formula & space group & system & method & relative volume change [%] \\
\hline
α-germanium(II) telluride & R3m & 2 GPa & r2SCAN meta-GGA & -5.369 \\
2H delafossite silver aluminium oxide & - & 2 GPa & DFT (PBEsol) & -1.155 \\